## orthorhombic Zn₄NiZr (Cmcm), (112) surface, NM calculation
r2SCAN results
work function: 4.32 eV

## tetragonal Cu₂Y₃ (P4/mbm), (210) surface
r2SCAN results
work function: 2.98 eV

## Y3Ru (Pnma), (031) surface
r2SCAN results
work function: 3.10 eV

## Fe2Pt (I41/amd), (001) surface
r2SCAN results
work function: 4.61 eV

## tetragonal GaZr₂ (I4/mcm), (211) surface
r2SCAN results
work function: 4.05 eV

## tetragonal Mo₂ScO₆ (P4₂/mnm), (101) surface
r2SCAN results
work function: 5.26 eV

## Y3Os (Pnma), (031) surface
r2SCAN results
work function: 3.12 eV

## Pd4Au4Cd (I4/mmm), (211) surface
r2SCAN results
work function: 4.92 eV

## EuZnSi (P63/mmc), (10-12) surface
r2SCAN results
work function: 3.56 eV

## tetragonal FeNb₄P (P4/mcc), (211) surface
r2SCAN results
work function: 4.12 eV

## monoclinic Pt₆Si₅ (P2₁/m), (201̄) surface
r2SCAN results
work function: 4.93 eV

## ScNi4Si (Cmmm), (221) surface, no spin
r2SCAN results
work function: 4.18 eV

## FeB-type titanium monoboride, (001) surface
r2SCAN results
work function: 3.52 eV

## cubic SnPd₂Tm (Fm3̄m), (111) surface
r²SCAN+rVV10 results
work function: 4.63 eV

## TaGa3 (I4/mmm), (112) surface
r2SCAN results
work function: 4.41 eV

## orthorhombic NiGdSi₂ (Cmcm), (001) surface
r2SCAN results
work function: 4.07 eV